Computed values

tetragonal Cu₂TlInS₄ in No. 82; PET-OMat-S (machine-learned potential); bulk modulus: 59 GPa